Computed values

Task: estimate the CCSD(T)//ωB97X-D3(BJ) result for the gas-phase DI process e⁻ + Si(SiCl3)Cl → 2e⁻ + SiCl⁺ + SiCl3 (remark: not checked against measurements).
Answer: thermochemical threshold energy at 0 K 9.86 eV

Task: estimate the ωB97M-V//ωB97X-D3(BJ) result for the polar dissociation of an isolated WOS molecule to WO⁺ and S⁻ by electron impact (remark: not checked against measurements; a ground state's spin is unsure; spin-contaminated).
Answer: thermochemical threshold energy at 0 K 10.57 eV

Task: estimate the rev-vdW-DF2//r2SCAN+rVV10 result for N2 adsorbed on the amorphous HfO2 surface carrying 6.7 OH per square nanometre (coverage 0.84 per nm², intact) (remark: not checked against measurements; one small patch, and a learned potential made the glass).
Answer: adsorption energy (negative if bound) -0.24 eV

Task: estimate the transition-state theory on rev-vdW-DF2//r2SCAN+rVV10 result for the reaction Ru(tmm)(CO)3 → Ru(tmm)(CO)2* + CO* (Ru(tmm)(CO)3 = tricarbonyl(trimethylenemethane)ruthenium) at a full inhibitor layer of 1,2,4-triazole (bound by triazole → C2H3N3*; 3.8 per nm²), less one molecule per cell, on clean Ru(0001) surface (1.57 nm² cell, gas at 10 Pa) (remark: not checked against measurements; from a constrained structure, not a true saddle; the inhibitors move aside, over an unknown barrier; the top may be a constrained point on the way into the layer; with estimated vibrations).
Answer: log10 of the net rate per site in s⁻¹, ignoring competing reactions (150 °C) 4.0, log10 of the net rate per site in s⁻¹, ignoring competing reactions (250 °C) 2.4 and log10 of the net rate per site in s⁻¹, ignoring competing reactions (350 °C) -0.2

Q: What does CCSD(T)//ωB97X-D3(BJ) give for the gas-phase electron-impact dissociative ionization Zr(OH)4 + e⁻ → OH⁺ + Zr(OH)3 + 2e⁻ (remark: not checked against measurements)?
A: The thermochemical threshold energy at 0 K is 18.34 eV.

Q: What does r2SCAN+rVV10 give for (Y, Li) co-doped rutile TiO2 (1 Ti-site Y and 1 interstitial Li in 8 f.u.) (lowest arrangement found, stress-free, space group P1, the ideal rutile cell's axes a ≤ b) (remark: not checked against measurements)?
A: The lattice constant a is 4.702 Å, the lattice constant b is 4.844 Å, the lattice constant c is 2.998 Å, the volume per formula unit is 34.05 Å³ and the largest deviation of a cell angle from 90° is 4.0 degrees.

Q: What does r2SCAN give for the (111) intrinsic stacking fault in indium arsenide (#216) (under 2% compressive biaxial strain in the plane, repeated every 50 Å) (remark: not checked against measurements; a shift away from the gap comes only from the repetition)?
A: The calculated band gap narrowing is -0.003 eV, the valence band edge relative to the perfect crystal's is 0.008 eV and the conduction band edge relative to the perfect crystal's is 0.011 eV.

Q: What does rev-vdW-DF2 on r2SCAN+rVV10 geometries give for the reaction Al-O + H2O → Al-OH + H-O of one molecule with one Al-O bond in HfAl2O5 (amorphous) (at one 1.77 Å bond picked as typical, with the attacked Al bonded to 4 O, and the leaving O to 2 Al and 1 Hf at angles of 113° and 142° to the bond) (remark: barely checked against measurements; a learned potential made the glass; other bonds change too; probably about 0.2 eV too low, to judge by coupled cluster on molecules; the search is unsure in glasses with a metal; includes the molecule's move from another atom, where it may react more easily; the attacked bond doesn't fully break; a higher saddle may lie on the way)?
A: The activation barrier (from the molecule's lowest state beside the bond) is 0.83 eV.

Q: What does r2SCAN+rVV10 give for an inhibitor layer of bis(dimethylamino)dimethylsilane (bound by SiMe2(NMe2)2 + H* → SiC4H12N* + C2H7N) on Cu2O(100) with 5.6 bridging OH per nm² (a model of copper's native oxide) (1.43 nm² cell) (remark: this method missed its lab check on layers' densities and losses)?
A: The saturation coverage (until sites run out or further molecules gain over 0.5 eV less than the first) is 1.4 molecules per nm².

Q: What does HSE06 on r2SCAN+rVV10 geometries give for a free-standing (010) film of 2 cation layers cut from polar orthorhombic (Pca21) Hf0.5Zr0.5O2 (polar axis c, Hf and Zr in alternate planes, with 2 × (O replaced by 2 F) on each face per 27 Å² cell) (remark: this method missed its lab check; it may have no barrier to the lower form; only metastable; the k-mesh can miss a band edge)?
A: The ionisation energy (from the bulk band edge, mean of both faces) is 10.86 eV.

Task: estimate the r2SCAN + Kubo-Greenwood on PBEsol geometries result for Al randomly substituted for Nb in niobium trialuminide (#139) (D022 structure, 3.1 per 100 lattice sites, or 12% of the Nb sites, atoms at rest, averaged over directions) (remark: not checked against measurements; the host has few or slow carriers, so it may be off severalfold).
Answer: residual resistivity 298 μΩ cm and residual resistivity per defect concentration 95 μΩ cm per % of sites

Task: estimate the scalar-relativistic Hartree-Fock result for an isolated pair of neutral S and Ge atoms (lowest electronic state found, head-on collision, by centre-of-mass energy) (remark: not checked against measurements).
Answer: distance of closest approach (at 1000 eV) 0.503 Å and distance of closest approach (at 3000 eV) 0.332 Å

Q: What does transition-state theory with Eckart tunneling on PW6B95-D3(BJ)//ωB97X-D3(BJ) give for the homogeneous gas reaction in which CuCl oxidatively adds H2 to afford CuH2Cl (remark: the same calculation in ωB97M-V missed its lab check on rates; needs a change of spin, so may be far slower; may be far slower at low pressure; a path in another spin may be far faster)?
A: The log10 of the rate constant in cm³ molecule⁻¹ s⁻¹ (100 °C, triplet path, high-pressure limit) is -54.7, the log10 of the rate constant in cm³ molecule⁻¹ s⁻¹ (200 °C, triplet path, high-pressure limit) is -45.3, the log10 of the rate constant in cm³ molecule⁻¹ s⁻¹ (300 °C, triplet path, high-pressure limit) is -39.2 and the log10 of the rate constant in cm³ molecule⁻¹ s⁻¹ (400 °C, triplet path, high-pressure limit) is -34.8.

Task: estimate the rev-vdW-DF2 result for NH2 adsorbed on Ir(111) precovered with 7.8 F per nm² (1.03 nm² cell).
Answer: net Bader charge on the adsorbate -0.03 e, work function change on adsorption -0.38 eV and highest harmonic wavenumber of the adsorbate 3218 cm-1

Q: What does transition-state theory on HSE06-D3(BJ)//r2SCAN+rVV10 give for the reaction N-H* + MoO2Cl2 → N-MoO2Cl* + HCl at a full inhibitor layer of pinacolborane (bound by HBpin + H* → BC6H12O2* + H2; 1.7 per nm²), less one molecule per cell, on amorphous Si3N4 with 4.3 NH2 and 4.3 NH per nm² (1.16 nm² cell, gas at 10 Pa) (remark: not checked against measurements; its edge-sharing tetrahedra may be unusually reactive; one patch of a glass that a learned potential made; the slab has a lower form; with estimated vibrations)?
A: The log10 of the net rate per site in s⁻¹, ignoring competing reactions (250 °C) is 0.7, the log10 of the net rate per site in s⁻¹, ignoring competing reactions (400 °C) is 2.9 and the log10 of the net rate per site in s⁻¹, ignoring competing reactions (550 °C) is 2.5.

Q: What does r2SCAN give for the Ir interstitial (Ir_i) in α-quartz silica (net spin 2 μB at charge +1 and 1 μB at charge 0, in a metastable form at charge +1) (remark: such barriers missed their lab check, and real ones can be far lower)?
A: The classical capture barrier from the configuration-coordinate curves (electron capture at charge +1) is 1.46 eV, the Marcus capture barrier (electron capture at charge +1) is 0.46 eV, the classical capture barrier from the configuration-coordinate curves (hole capture at charge 0) is 0.90 eV and the Marcus capture barrier (hole capture at charge 0) is 0.21 eV.

Q: What does r2SCAN give for the C–vacancy complex (CO–VO) in alpha-aluminum oxide (#167) (in its lowest form at each charge) (remark: not checked against measurements)?
A: The relaxation volume (charge 0) is 8.1 Å³, the slope of the formation energy with tensile biaxial strain in the (001) plane (charge 0) is -130 meV/%, the slope of the formation energy with tensile strain under uniaxial stress along [100] (charge 0, minimum over orientations) is -136 meV/% and the slope of the formation energy with tensile strain under uniaxial stress along [100] (charge 0, maximum over orientations) is 24 meV/%.

Q: What does LAK on r2SCAN geometries give for an In atom (bonded to 5 O and 1 H; to 6 O without the defect; 2.19 Å from the defect) at interstitial H (charge -1; as H on metal; nearest metals In at 1.9 Å, In at 2.2 Å, Ga at 2.6 Å, Ga at 2.6 Å and Zn at 2.8 Å) in a-InGaZnO4 (remark: such values missed their lab check, which had only other elements; a learned potential made the glass; usually not the lowest form at this charge)?
A: The quadrupole coupling C_Q of ¹¹⁵In is -154 MHz.

Task: estimate the BEEF-vdW on rescaled rev-vdW-DF2 geometries result for a single As_Si defect 4.4 Å beneath the Si-terminated t-MoSi2(112) surface (remark: the same calculation in rev-vdW-DF2 missed its lab check on pure metals).
Answer: substitution energy (As taken from gaseous AsH3 minus 3/2 H2, Si returned to solid Si) 0.01 eV

Q: What does a mean-field microkinetic model on r2SCAN+rVV10//rev-vdW-DF2 (worse than guessing on published processes) give for thermal (plasma-free) ALD of Mo on Mo(110), MoOCl4 + NH3 chemistry (doses: 10 Pa for 2 s then 100 Pa for 10 s, with 5 s purges) (remark: this model missed its lab check; saturation is unsure, as dense layers rebuild the surface; no growth of Mo, with solid MoO2 favoured; that may be false, as this functional puts deposition too far uphill)?
A: The net Mo growth per cycle (100 °C) is 0.00 atoms/nm², the net Mo growth per cycle (200 °C) is 0.00 atoms/nm², the net Mo growth per cycle (300 °C) is 0.00 atoms/nm² and the net Mo growth per cycle (400 °C) is 0.00 atoms/nm².

Q: What does RPBE ΔSCF on r2SCAN+rVV10 geometries give for a Cl atom (bonded to 3 Rh of the surface) of reacted ClF3 (split into Cl (on Rh) and 3 × F (on Rh)) on clean Rh(111) surface (coverage 1.01 per nm²) (remark: not checked against measurements; other products may be lower)?
A: The core-level Cl 2p3/2 binding-energy shift (relative to Cl bonded to 3 F in gaseous ClF3, after adding the adsorbate-free surface's work function) is -8.85 eV.

Q: What does r2SCAN ΔSCF on HSE06 geometries give for an O atom (bonded to 2 Si at 1.61 to 1.62 Å with an angle of 161°; 2.6 Å from the defect's centre; 1.2 Å into the amorphous Si4O5N2 from the interface) at interstitial O (charge 0; 0.9 Å into the Si from the interface) in a stack of Si4O5N2 on (001)-oriented Si (remark: atoms' shifts narrowly missed their lab check; one small model of the interface)?
A: The core-level O 1s binding-energy shift (relative to the mean line inside the amorphous Si4O5N2 without the defect) is -0.44 eV.

Q: What does r2SCAN + T-matrix and Boltzmann transport give for substitutional Sr on the Ga site (SrGa) in wurtzite gallium nitride (charge -1, no free-carrier scattering, 1e20 defects/cm³) (remark: this method missed its lab check on dopants that give free carriers; the defect's scattering is probably a little low)?
A: The lattice thermal conductivity at 300 K (perpendicular to c) is 99.7 W/(m K) and the lattice thermal conductivity at 300 K (along c) is 97.4 W/(m K).

Task: estimate the CCSD(T)//ωB97X-D3(BJ) result for the gas-phase reaction MoOCl4 + CH3OH → MoO(CH3O)Cl3 + HCl (remark: the same calculation in ωB97M-V missed its lab check on transition metals' reaction enthalpies).
Answer: reaction enthalpy at 298 K -42.6 kJ/mol